Computed values

## ZrCo3 (space group R-3m, rhombohedral), (02-21) surface plane
r²SCAN results
surface energy per unit area: 2.26 J/m^2

## Hf2SnO2 (space group I4/mmm, tetragonal), (102) surface plane
r²SCAN results
surface energy per unit area: 1.13 J/m^2

## Fe5SiB2 (space group I4/mcm, tetragonal), (102) surface plane
GGA-PBEsol results
surface energy per unit area: 2.69 J/m^2

## Cs4SrCdTe4 (space group I222, orthorhombic), (110) surface plane
r2SCAN+rVV10 results
surface energy per unit area: 0.24 J/m^2

## Ca2ReO4 (space group Pbca, orthorhombic), (102) surface plane
r²SCAN results
surface energy per unit area: 1.42 J/m^2

## MnFe6Ga (space group P-6m2), (11-20) surface
r²SCAN results
surface energy per unit area: 1.99 J/m^2

## Mg3GePo4 (space group Pm-3m, cubic), (211) surface plane
r²SCAN results
remark: perhaps lowered by a distortion
surface energy per unit area: 0.36 J/m^2

## Ti4GaB7 (space group Cmcm, orthorhombic), (010) surface plane
r²SCAN results
surface energy per unit area: 0.27 J/m^2

## Ca3TbAlTi3O12 (space group Ibca, orthorhombic), (010) surface plane
r²SCAN results
surface energy per unit area: 1.23 J/m^2

## pure-silica chabazite (SiO2) (space group R-3m), (11-20) surface
r2SCAN+rVV10 results
remark: perhaps lowered by a distortion
surface energy per unit area: 0.94 J/m^2
measured: SiO2 (quartz, P3121): surface energy = 0.76 J/m² (single crystal, (11-20) face, 298 K, double cantilever cleavage)

## TiNiP (space group Pnma, orthorhombic), (013) surface plane, treated as non-magnetic
r²SCAN results
surface energy per unit area: 2.03 J/m^2

## ThMnCoSn2 (space group P4/nmm, tetragonal), (111) surface plane
r²SCAN results
surface energy per unit area: 1.14 J/m^2

## Cu3ZnTe4 (space group P3m1, trigonal), (01-11) surface plane
r2SCAN+rVV10 results
surface energy per unit area: 0.43 J/m^2

## ZnAlSbSe (space group R3m, rhombohedral), (11-20) surface plane
r2SCAN+rVV10 results
surface energy per unit area: 0.56 J/m^2

## Tc2OBr2Cl4 (space group C2/m, monoclinic), (001) surface plane
r2SCAN+rVV10 results
remark: perhaps lowered by a distortion
surface energy per unit area: 0.14 J/m^2

## NaSbO3 (sodium antimonate) (space group Cmcm, orthorhombic), (010) surface plane
r²SCAN results
surface energy per unit area: 0.70 J/m^2